* rhombohedral CsRbPtCl3Br3 (space group R3m): r²SCAN+D3(BJ) (remark: doubtful: it includes the strain energy of another functional's geometry) energy of mixing from Rb2PtCl3Br3 and Cs2PtCl3Br3 in the R3m structure 2.695 meV/atom